Calculated properties

SrZnAlSi2 (space group P3m1, no. 156), (11-20) facet, 8.3 Å thick | PBE+D4 | surface energy: 0.98 J/m2
Sc2CdS4 (space group I41/amd, no. 141) | PBEsol | lattice constant a: 7.549 Å | lattice constant c: 10.66 Å
antifluorite disodium selenide | LDA | calculated band gap: 1.97 eV
Pd2Ni3Ir3Si8 (space group Cm, no. 8) | MACE-MPA-0 (machine-learned potential) | volume: 13.7 Å³/atom
Mg3ZnO4 (space group P2/m), Al substituting for Zn, 1 in 4 | r2SCAN | substitution energy: -0.70 eV
InBP2 (space group R3m, no. 160), (11-20) facet, 7.3 Å thick | PBEsol | surface energy: 0.25 J/m2
InGaAl4P6 (space group C222, no. 21) | GFN1-xTB (tight binding) | volume: 22.3 Å³/atom
CoCuAs4 (space group P-1), (110) surface, 5.8 Å film | PBE | surface energy: 0.48 J/m2